Simulation summary

When a Si–vacancy defect pair (Si_Al–Vac_Al) in α-Al₂O₃ (charge -1, spin 1/2, about C1 symmetry, nucleus: Al with 6 O at 1.86 to 1.94 Å, 1.89 Å from the atom with the most spin) is calculated with PBEsol on HSE06 geometries (remark: the isotropic part lacks core polarization), the isotropic ²⁷Al hyperfine coupling a is -15.3 MHz and the axial ²⁷Al hyperfine coupling b (A∥ = a + 2b) is 0.74 MHz.
We ran PBEsol on HSE06 geometries on P on Al's site in wurtzite AlN (space group P63mc) (charge -3, spin 1/2, about C1 symmetry, nucleus: Al with 4 N at 1.86 to 1.92 Å and 1 P at 2.55 Å, 2.55 Å from the atom with the most spin) (remark: this charge is never the stable one; rough, as it's sensitive to the k-mesh; the isotropic part lacks core polarization) and found that its isotropic ²⁷Al hyperfine coupling a is -1.47 MHz and its axial ²⁷Al hyperfine coupling b (A∥ = a + 2b) is 1.11 MHz.